| formula | system | theory | TS bond length of the new Si-O bond [Å] | TS bond length of the new H-O bond [Å] | TS bond length of the new H-Cl bond [Å] | transition-state O-H bond length, shorter of the two bonds broken [Å] | transition-state O-H bond length, longer of the two bonds broken [Å] | TS bond length of the scissile Si-Cl bond [Å] |
|---|---|---|---|---|---|---|---|---|
| (101) face of α-cristobalite (SiO2) bearing 4.9 single silanols (≡Si–OH) per square nanometre | reaction O-SiCl3* + H2O2 → O-SiCl2(OOH)* + HCl (co-reactant's ligand exchange; following O-H* + SiCl4 → O-SiCl3* + HCl; the grafted Si is bonded to one O of the surface), computational cell spanning 1.63 nm^2 | r2SCAN+rVV10 | 1.79 | 1.19 | 2.16 | 0.99 | 1.25 | 2.30 |